DFT (r2SCAN) gives Y2ScInAlN5 (Imm2) (remark: doubtful: the cell and its end members may not have kept one structure) a mixing enthalpy with respect to Imm2 Sc3InAlN5 and Imm2 Y3InAlN5 of 9.715 meV atom⁻¹.